Relaxed structures from a DFT study of these cases:
- the (0001) twin boundary in WC-type TaN; pulled along its normal at 0 K with the lateral lattice held, 16-site bicrystal 2.9 Å across at its narrowest with boundaries 11 Å apart
- a perfect crystal of WC-type TaN; pulled normal to (0001) at 0 K with the lateral lattice held and no shear, in its smallest cell

They can include metastable forms, forms that only their symmetry keeps from distorting, and reference structures, such as a clean host or a free molecule. Many lattices were held, and may come from another functional. Learned potentials proposed many of the starting structures, and made any amorphous part.

A periodic cell (8 N and 8 Ta atoms), relaxed in r2SCAN with the lattice held, which leaves a compressive stress of 0.1 GPa along z:
16
Lattice="2.9409 0 0 -1.4705 2.5469 0 0 0 22.9731" pbc="T T T"
N 0.736 1.273 0.004
Ta -0.735 2.122 1.419
N 0.736 1.273 2.86
Ta -0.735 2.122 4.301
N 0.736 1.273 5.747
Ta -0.735 2.122 7.193
N 0.736 1.273 8.634
Ta -0.735 2.122 10.075
N 0.736 1.273 11.491
Ta 2.206 0.424 12.906
N 0.736 1.273 14.347
Ta 2.206 0.424 15.788
N 0.736 1.273 17.234
Ta 2.206 0.424 18.68
N 0.736 1.273 20.121
Ta 2.206 0.424 21.562

A periodic cell (8 N and 8 Ta atoms), relaxed in r2SCAN with the lattice held, which leaves a tensile stress of 22.5 GPa along z:
16
Lattice="2.9409 0 0 -1.4705 2.5469 0 0 0 23.6623" pbc="T T T"
N 0.736 1.267 0.008
Ta -0.734 2.116 1.472
N 0.736 1.267 2.954
Ta -0.734 2.116 4.437
N 0.736 1.267 5.923
Ta -0.734 2.116 7.41
N 0.736 1.267 8.893
Ta -0.734 2.116 10.375
N 0.736 1.267 11.839
Ta 2.207 0.418 13.303
N 0.736 1.267 14.785
Ta 2.207 0.418 16.268
N 0.736 1.267 17.755
Ta 2.207 0.418 19.241
N 0.736 1.267 20.724
Ta 2.207 0.418 22.206

A periodic cell (8 N and 8 Ta atoms), relaxed in r2SCAN with the lattice held, which leaves a tensile stress of 41.7 GPa along z:
16
Lattice="2.9409 0 0 -1.4705 2.5469 0 0 0 24.3515" pbc="T T T"
N 0.739 1.273 0.008
Ta -0.731 2.122 1.52
N 0.739 1.273 3.043
Ta -0.731 2.122 4.568
N 0.74 1.273 6.096
Ta -0.731 2.122 7.624
N 0.74 1.273 9.148
Ta -0.731 2.122 10.671
N 0.74 1.273 12.183
Ta 2.21 0.424 13.696
N 0.74 1.273 15.219
Ta 2.21 0.425 16.743
N 0.739 1.274 18.271
Ta 2.21 0.425 19.799
N 0.739 1.273 21.324
Ta 2.21 0.424 22.847

A periodic cell (8 N and 8 Ta atoms), relaxed in r2SCAN with the lattice held, which leaves a tensile stress of 57.9 GPa along z:
16
Lattice="2.9409 0 0 -1.4705 2.5469 0 0 0 25.0407" pbc="T T T"
N 0.742 1.271 0.009
Ta -0.728 2.12 1.57
N 0.742 1.271 3.134
Ta -0.728 2.12 4.701
N 0.742 1.271 6.27
Ta -0.728 2.12 7.84
N 0.742 1.271 9.407
Ta -0.729 2.12 10.971
N 0.742 1.271 12.531
Ta 2.212 0.423 14.091
N 0.742 1.271 15.655
Ta 2.212 0.422 17.222
N 0.742 1.271 18.791
Ta 2.212 0.422 20.36
N 0.742 1.271 21.926
Ta 2.212 0.422 23.491

A periodic cell (8 N and 8 Ta atoms), relaxed in r2SCAN with the lattice held, which leaves a tensile stress of 71.6 GPa along z:
16
Lattice="2.9409 0 0 -1.4705 2.5469 0 0 0 25.7299" pbc="T T T"
N 0.746 1.271 0.011
Ta -0.725 2.12 1.618
N 0.746 1.271 3.226
Ta -0.725 2.12 4.833
N 0.746 1.271 6.444
Ta -0.725 2.12 8.054
N 0.746 1.271 9.663
Ta -0.725 2.12 11.27
N 0.746 1.271 12.878
Ta 2.216 0.423 14.484
N 0.746 1.272 16.092
Ta 2.216 0.423 17.699
N 0.746 1.271 19.31
Ta 2.216 0.422 20.919
N 0.746 1.271 22.528
Ta 2.216 0.422 24.134

A periodic cell (8 N and 8 Ta atoms), relaxed in r2SCAN with the lattice held, which leaves a tensile stress of 83.0 GPa along z:
16
Lattice="2.9409 0 0 -1.4705 2.5469 0 0 0 26.4191" pbc="T T T"
N 0.741 1.267 0.003
Ta -0.729 2.116 1.659
N 0.742 1.268 3.305
Ta -0.728 2.117 4.959
N 0.742 1.268 6.608
Ta -0.728 2.117 8.263
N 0.743 1.268 9.911
Ta -0.727 2.117 11.563
N 0.743 1.267 13.213
Ta 2.213 0.418 14.869
N 0.741 1.267 16.514
Ta 2.211 0.418 18.168
N 0.741 1.266 19.817
Ta 2.211 0.418 21.472
N 0.741 1.267 23.12
Ta 2.211 0.418 24.772

A periodic cell (8 N and 8 Ta atoms), relaxed in r2SCAN with the lattice held, which leaves a tensile stress of 83.7 GPa along z:
16
Lattice="2.9409 0 0 -1.4705 2.5469 0 0 0 27.1083" pbc="T T T"
N 0.745 1.267 0.079
Ta -0.726 2.115 1.615
N 0.744 1.266 3.477
Ta -0.726 2.115 4.997
N 0.744 1.266 6.87
Ta -0.726 2.114 8.388
N 0.744 1.265 10.263
Ta -0.726 2.114 11.778
N 0.745 1.264 13.63
Ta 2.217 0.415 15.166
N 0.746 1.264 17.029
Ta 2.217 0.416 18.549
N 0.746 1.265 20.424
Ta 2.216 0.417 21.942
N 0.745 1.267 23.821
Ta 2.216 0.418 25.334

A periodic cell (8 N and 8 Ta atoms), relaxed in r2SCAN with the lattice held, which leaves a tensile stress of 82.3 GPa along z:
16
Lattice="2.9409 0 0 -1.4705 2.5469 0 0 0 27.4529" pbc="T T T"
N 0.739 1.262 0.101
Ta -0.733 2.111 1.61
N 0.738 1.263 3.544
Ta -0.733 2.112 5.032
N 0.739 1.264 6.982
Ta -0.731 2.113 8.467
N 0.741 1.265 10.425
Ta -0.729 2.114 11.906
N 0.741 1.264 13.819
Ta 2.212 0.415 15.328
N 0.742 1.264 17.265
Ta 2.212 0.414 18.753
N 0.742 1.263 20.712
Ta 2.212 0.414 22.195
N 0.741 1.264 24.162
Ta 2.21 0.415 25.64

A periodic cell (8 N and 8 Ta atoms), relaxed in r2SCAN with the lattice held, which leaves a tensile stress of 83.1 GPa along z:
16
Lattice="2.9409 0 0 -1.4705 2.5469 0 0 0 27.2806" pbc="T T T"
N 0.743 1.271 0.091
Ta -0.727 2.12 1.612
N 0.743 1.271 3.511
Ta -0.728 2.12 5.014
N 0.742 1.271 6.928
Ta -0.728 2.12 8.428
N 0.742 1.27 10.346
Ta -0.728 2.119 11.843
N 0.742 1.27 13.727
Ta 2.212 0.42 15.249
N 0.742 1.269 17.148
Ta 2.212 0.421 18.652
N 0.742 1.27 20.569
Ta 2.213 0.421 22.069
N 0.743 1.27 23.992
Ta 2.214 0.422 25.486

A periodic cell (8 N and 8 Ta atoms), relaxed in PBEsol with the lattice held, which leaves a tensile stress of 1.1 GPa along z:
16
Lattice="2.9259 0 0 -1.463 2.5339 0 0 0 22.8562" pbc="T T T"
Ta -0.741 2.106 1.394
N 0.722 1.261 2.829
Ta -0.741 2.106 4.265
N 0.722 1.261 5.704
Ta -0.741 2.105 7.144
N 0.722 1.261 8.579
Ta -0.741 2.106 10.015
N 0.722 1.261 11.418
Ta 2.185 0.416 12.822
N 0.722 1.261 14.257
Ta 2.185 0.416 15.692
N 0.722 1.261 17.132
Ta 2.185 0.416 18.572
N 0.722 1.261 20.007
Ta 2.185 0.416 21.443
N 0.722 1.261 22.846

A periodic cell (8 N and 8 Ta atoms), relaxed in PBEsol with the lattice held, which leaves a tensile stress of 23.2 GPa along z:
16
Lattice="2.9259 0 0 -1.463 2.5339 0 0 0 23.5418" pbc="T T T"
Ta -0.748 2.106 1.442
N 0.714 1.261 2.918
Ta -0.749 2.106 4.394
N 0.714 1.261 5.875
Ta -0.749 2.106 7.355
N 0.714 1.261 8.832
Ta -0.749 2.106 10.308
N 0.714 1.261 11.76
Ta 2.177 0.417 13.213
N 0.714 1.261 14.689
Ta 2.177 0.417 16.165
N 0.714 1.261 17.646
Ta 2.177 0.417 19.126
N 0.714 1.261 20.603
Ta 2.177 0.417 22.079
N 0.714 1.261 23.532

A periodic cell (8 N and 8 Ta atoms), relaxed in PBEsol with the lattice held, which leaves a tensile stress of 42.1 GPa along z:
16
Lattice="2.9259 0 0 -1.463 2.5339 0 0 0 24.2275" pbc="T T T"
Ta -0.748 2.108 1.491
N 0.715 1.263 3.007
Ta -0.748 2.108 4.526
N 0.715 1.263 6.047
Ta -0.748 2.108 7.569
N 0.715 1.263 9.086
Ta -0.748 2.108 10.603
N 0.715 1.263 12.104
Ta 2.178 0.418 13.605
N 0.715 1.263 15.121
Ta 2.178 0.418 16.639
N 0.715 1.263 18.16
Ta 2.178 0.418 19.681
N 0.715 1.263 21.199
Ta 2.178 0.418 22.716
N 0.715 1.263 24.217

A periodic cell (8 N and 8 Ta atoms), relaxed in PBEsol with the lattice held, which leaves a tensile stress of 57.9 GPa along z:
16
Lattice="2.9259 0 0 -1.463 2.5339 0 0 0 24.9132" pbc="T T T"
Ta -0.753 2.102 1.535
N 0.71 1.257 3.093
Ta -0.753 2.102 4.652
N 0.71 1.258 6.215
Ta -0.753 2.102 7.777
N 0.71 1.257 9.337
Ta -0.753 2.102 10.893
N 0.71 1.257 12.443
Ta 2.173 0.413 13.992
N 0.71 1.257 15.549
Ta 2.173 0.413 17.109
N 0.71 1.257 18.672
Ta 2.173 0.413 20.234
N 0.71 1.257 21.794
Ta 2.173 0.413 23.35
N 0.71 1.257 24.9

A periodic cell (8 N and 8 Ta atoms), relaxed in PBEsol with the lattice held, which leaves a tensile stress of 71.1 GPa along z:
16
Lattice="2.9259 0 0 -1.463 2.5339 0 0 0 25.5989" pbc="T T T"
Ta -0.753 2.1 1.581
N 0.71 1.255 3.179
Ta -0.753 2.1 4.781
N 0.71 1.255 6.384
Ta -0.753 2.1 7.987
N 0.71 1.255 9.589
Ta -0.753 2.1 11.187
N 0.71 1.256 12.784
Ta 2.173 0.411 14.38
N 0.71 1.255 15.979
Ta 2.173 0.411 17.58
N 0.71 1.256 19.184
Ta 2.173 0.411 20.786
N 0.711 1.256 22.388
Ta 2.173 0.411 23.986
N 0.71 1.256 25.583

A periodic cell (8 N and 8 Ta atoms), relaxed in PBEsol with the lattice held, which leaves a tensile stress of 82.1 GPa along z:
16
Lattice="2.9259 0 0 -1.463 2.5339 0 0 0 26.2846" pbc="T T T"
Ta -0.749 2.099 1.621
N 0.714 1.255 3.261
Ta -0.749 2.099 4.904
N 0.714 1.255 6.55
Ta -0.749 2.099 8.193
N 0.714 1.255 9.839
Ta -0.749 2.099 11.476
N 0.715 1.254 13.121
Ta 2.177 0.41 14.763
N 0.714 1.255 16.403
Ta 2.177 0.41 18.046
N 0.714 1.255 19.692
Ta 2.177 0.41 21.335
N 0.714 1.255 22.981
Ta 2.177 0.41 24.619
N 0.715 1.255 26.263

A periodic cell (8 N and 8 Ta atoms), relaxed in PBEsol with the lattice held, which leaves a tensile stress of 85.5 GPa along z:
16
Lattice="2.9259 0 0 -1.463 2.5339 0 0 0 26.9703" pbc="T T T"
N 0.707 1.251 0.042
Ta -0.756 2.095 1.603
N 0.707 1.251 3.418
Ta -0.756 2.095 4.967
N 0.707 1.251 6.796
Ta -0.756 2.096 8.342
N 0.707 1.251 10.174
Ta -0.756 2.096 11.715
N 0.707 1.251 13.53
Ta 2.171 0.406 15.09
N 0.707 1.251 16.903
Ta 2.17 0.406 18.453
N 0.707 1.251 20.278
Ta 2.17 0.406 21.825
N 0.707 1.251 23.657
Ta 2.17 0.406 25.198

A periodic cell (8 N and 8 Ta atoms), relaxed in PBEsol with the lattice held, which leaves a tensile stress of 83.8 GPa along z:
16
Lattice="2.9259 0 0 -1.463 2.5339 0 0 0 27.3131" pbc="T T T"
N 0.708 1.252 0.054
Ta -0.756 2.096 1.582
N 0.707 1.253 3.476
Ta -0.756 2.097 4.986
N 0.707 1.252 6.915
Ta -0.756 2.096 8.416
N 0.707 1.252 10.365
Ta -0.756 2.097 11.856
N 0.708 1.252 13.74
Ta 2.17 0.407 15.265
N 0.707 1.252 17.151
Ta 2.17 0.407 18.662
N 0.707 1.253 20.565
Ta 2.17 0.408 22.073
N 0.708 1.251 23.987
Ta 2.17 0.407 25.488

A periodic cell (8 N and 8 Ta atoms), relaxed in PBEsol with the lattice held, which leaves a tensile stress of 84.8 GPa along z:
16
Lattice="2.9259 0 0 -1.463 2.5339 0 0 0 27.1417" pbc="T T T"
N 0.715 1.251 0.068
Ta -0.748 2.096 1.61
N 0.713 1.254 3.467
Ta -0.75 2.099 4.994
N 0.714 1.253 6.868
Ta -0.749 2.098 8.391
N 0.715 1.251 10.271
Ta -0.749 2.097 11.789
N 0.716 1.251 13.639
Ta 2.179 0.407 15.182
N 0.718 1.252 17.036
Ta 2.181 0.407 18.565
N 0.717 1.252 20.435
Ta 2.179 0.408 21.96
N 0.715 1.253 23.838
Ta 2.178 0.408 25.357

A periodic cell (8 N and 8 Ta atoms), relaxed in RPBE with the lattice held, which leaves a tensile stress of 0.2 GPa along z:
16
Lattice="2.9659 0 0 -1.4829 2.5685 0 0 0 23.1681" pbc="T T T"
N 0.735 1.285 0.001
Ta -0.748 2.141 1.426
N 0.735 1.285 2.88
Ta -0.748 2.141 4.334
N 0.735 1.285 5.793
Ta -0.748 2.141 7.252
N 0.735 1.285 8.706
Ta -0.748 2.141 10.16
N 0.735 1.285 11.585
Ta 2.218 0.429 13.01
N 0.735 1.285 14.464
Ta 2.218 0.429 15.918
N 0.735 1.285 17.377
Ta 2.218 0.429 18.836
N 0.735 1.285 20.29
Ta 2.218 0.429 21.744

A periodic cell (8 N and 8 Ta atoms), relaxed in RPBE with the lattice held, which leaves a tensile stress of 20.5 GPa along z:
16
Lattice="2.9659 0 0 -1.4829 2.5685 0 0 0 23.8632" pbc="T T T"
N 0.734 1.282 0.004
Ta -0.749 2.139 1.479
N 0.734 1.282 2.973
Ta -0.749 2.139 4.47
N 0.734 1.283 5.97
Ta -0.749 2.139 7.47
N 0.734 1.283 8.966
Ta -0.749 2.139 10.461
N 0.734 1.283 11.936
Ta 2.217 0.426 13.41
N 0.734 1.282 14.905
Ta 2.217 0.426 16.401
N 0.734 1.282 17.901
Ta 2.217 0.426 19.401
N 0.734 1.282 20.898
Ta 2.217 0.426 22.392

A periodic cell (8 N and 8 Ta atoms), relaxed in RPBE with the lattice held, which leaves a tensile stress of 37.6 GPa along z:
16
Lattice="2.9659 0 0 -1.4829 2.5685 0 0 0 24.5582" pbc="T T T"
Ta -0.743 2.133 1.518
N 0.74 1.277 3.054
Ta -0.743 2.133 4.593
N 0.74 1.277 6.134
Ta -0.743 2.133 7.676
N 0.74 1.277 9.214
Ta -0.743 2.133 10.75
N 0.74 1.276 12.274
Ta 2.223 0.42 13.797
N 0.74 1.277 15.334
Ta 2.223 0.42 16.872
N 0.74 1.276 18.413
Ta 2.223 0.42 19.955
N 0.74 1.276 21.493
Ta 2.223 0.42 23.029
N 0.74 1.276 24.553

A periodic cell (8 N and 8 Ta atoms), relaxed in RPBE with the lattice held, which leaves a tensile stress of 51.9 GPa along z:
16
Lattice="2.9659 0 0 -1.4829 2.5685 0 0 0 25.2533" pbc="T T T"
Ta -0.748 2.128 1.569
N 0.735 1.272 3.147
Ta -0.748 2.128 4.728
N 0.735 1.272 6.311
Ta -0.748 2.128 7.894
N 0.735 1.272 9.475
Ta -0.748 2.128 11.052
N 0.735 1.271 12.624
Ta 2.218 0.415 14.196
N 0.735 1.272 15.774
Ta 2.218 0.415 17.354
N 0.735 1.272 18.937
Ta 2.218 0.415 20.52
N 0.735 1.272 22.101
Ta 2.218 0.415 23.678
N 0.735 1.272 25.251

A periodic cell (8 N and 8 Ta atoms), relaxed in RPBE with the lattice held, which leaves a tensile stress of 63.9 GPa along z:
16
Lattice="2.9659 0 0 -1.4829 2.5685 0 0 0 25.9483" pbc="T T T"
Ta -0.748 2.139 1.611
N 0.735 1.283 3.232
Ta -0.748 2.139 4.854
N 0.735 1.283 6.479
Ta -0.748 2.139 8.102
N 0.735 1.283 9.725
Ta -0.748 2.139 11.345
N 0.735 1.283 12.965
Ta 2.217 0.427 14.585
N 0.734 1.283 16.205
Ta 2.217 0.427 17.828
N 0.734 1.283 19.452
Ta 2.217 0.427 21.077
N 0.734 1.283 22.699
Ta 2.217 0.427 24.32
N 0.734 1.283 25.94

A periodic cell (8 N and 8 Ta atoms), relaxed in RPBE with the lattice held, which leaves a tensile stress of 73.8 GPa along z:
16
Lattice="2.9659 0 0 -1.4829 2.5685 0 0 0 26.6434" pbc="T T T"
Ta -0.759 2.135 1.665
N 0.724 1.279 3.315
Ta -0.759 2.135 4.992
N 0.724 1.279 6.647
Ta -0.759 2.135 8.325
N 0.724 1.279 9.98
Ta -0.759 2.135 11.652
N 0.724 1.278 13.309
Ta 2.207 0.422 14.986
N 0.724 1.279 16.637
Ta 2.207 0.422 18.314
N 0.724 1.279 19.969
Ta 2.207 0.422 21.647
N 0.724 1.279 23.301
Ta 2.207 0.422 24.974
N 0.724 1.279 26.631

A periodic cell (8 N and 8 Ta atoms), relaxed in RPBE with the lattice held, which leaves a tensile stress of 73.1 GPa along z:
16
Lattice="2.9659 0 0 -1.4829 2.5685 0 0 0 27.3384" pbc="T T T"
Ta -0.753 2.14 1.783
N 0.73 1.284 3.294
Ta -0.753 2.141 5.209
N 0.73 1.284 6.724
Ta -0.752 2.142 8.638
N 0.731 1.286 10.161
Ta -0.753 2.142 12.047
N 0.731 1.286 13.587
Ta 2.211 0.428 15.461
N 0.728 1.284 16.976
Ta 2.212 0.429 18.882
N 0.729 1.286 20.403
Ta 2.212 0.43 22.3
N 0.729 1.286 23.824
Ta 2.211 0.43 25.708
N 0.728 1.287 27.248

A periodic cell (8 N and 8 Ta atoms), relaxed in RPBE with the lattice held, which leaves a tensile stress of 74.4 GPa along z:
16
Lattice="2.9659 0 0 -1.4829 2.5685 0 0 0 26.9909" pbc="T T T"
Ta -0.762 2.131 1.738
N 0.721 1.275 3.3
Ta -0.762 2.131 5.112
N 0.721 1.275 6.679
Ta -0.762 2.131 8.489
N 0.721 1.275 10.057
Ta -0.762 2.131 11.859
N 0.721 1.275 13.439
Ta 2.204 0.417 15.236
N 0.722 1.273 16.799
Ta 2.204 0.417 18.609
N 0.722 1.273 20.178
Ta 2.205 0.417 21.985
N 0.722 1.273 23.554
Ta 2.204 0.417 25.352
N 0.722 1.273 26.933

A periodic cell (8 N and 8 Ta atoms), relaxed in RPBE with the lattice held, which leaves a tensile stress of 73.8 GPa along z:
16
Lattice="2.9659 0 0 -1.4829 2.5685 0 0 0 27.1646" pbc="T T T"
Ta -0.76 2.127 1.767
N 0.723 1.27 3.301
Ta -0.76 2.127 5.166
N 0.722 1.271 6.707
Ta -0.761 2.126 8.565
N 0.723 1.27 10.108
Ta -0.76 2.126 11.954
N 0.722 1.27 13.512
Ta 2.209 0.413 15.35
N 0.726 1.269 16.886
Ta 2.208 0.414 18.748
N 0.725 1.27 20.288
Ta 2.207 0.414 22.147
N 0.724 1.27 23.691
Ta 2.207 0.414 25.535
N 0.724 1.27 27.094

A periodic cell (1 N and 1 Ta atoms), relaxed in r2SCAN with the lattice held, which leaves a tensile stress of 0.1 GPa along z:
2
Lattice="0 0 -2.8891 -2.9409 0 0 -1.4705 2.5469 0" pbc="T T T"
N -2.941 1.698 -1.445
Ta 0 0 0

A periodic cell (1 N and 1 Ta atoms), relaxed in r2SCAN with the lattice held, which leaves a tensile stress of 23.6 GPa along z:
2
Lattice="0 0 -2.9757 -2.9409 0 0 -1.4705 2.5469 0" pbc="T T T"
N -2.941 1.698 -1.488
Ta 0 0 0

A periodic cell (1 N and 1 Ta atoms), relaxed in r2SCAN with the lattice held, which leaves a tensile stress of 43.3 GPa along z:
2
Lattice="0 0 -3.0624 -2.9409 0 0 -1.4705 2.5469 0" pbc="T T T"
N -2.941 1.698 -1.531
Ta 0 0 0

A periodic cell (1 N and 1 Ta atoms), relaxed in r2SCAN with the lattice held, which leaves a tensile stress of 59.8 GPa along z:
2
Lattice="0 0 -3.1491 -2.9409 0 0 -1.4705 2.5469 0" pbc="T T T"
N -2.941 1.698 -1.575
Ta 0 0 0

A periodic cell (1 N and 1 Ta atoms), relaxed in r2SCAN with the lattice held, which leaves a tensile stress of 73.7 GPa along z:
2
Lattice="0 0 -3.2358 -2.9409 0 0 -1.4705 2.5469 0" pbc="T T T"
N -2.941 1.698 -1.618
Ta 0 0 0

A periodic cell (1 N and 1 Ta atoms), relaxed in r2SCAN with the lattice held, which leaves a tensile stress of 85.2 GPa along z:
2
Lattice="0 0 -3.3224 -2.9409 0 0 -1.4705 2.5469 0" pbc="T T T"
N -2.941 1.698 -1.661
Ta 0 0 0

A periodic cell (1 N and 1 Ta atoms), relaxed in r2SCAN with the lattice held, which leaves a tensile stress of 94.5 GPa along z:
2
Lattice="0 0 -3.4091 -2.9409 0 0 -1.4705 2.5469 0" pbc="T T T"
N -2.941 1.698 -1.705
Ta 0 0 0

A periodic cell (1 N and 1 Ta atoms), relaxed in r2SCAN with the lattice held, which leaves a tensile stress of 102.0 GPa along z:
2
Lattice="0 0 -3.4958 -2.9409 0 0 -1.4705 2.5469 0" pbc="T T T"
N -2.941 1.698 -1.748
Ta 0 0 0
